Calculated properties

Formula, Space group, Case, Theory, Minimum site-exchange energy of two unlike atoms [eV]
zirconium manganese iridium boride (Zr₂MnIr₅B₂), P4/mbm, elements: metals, r2SCAN, 1.51
Fe4Co5, I4/mmm, -, r2SCAN, 0.10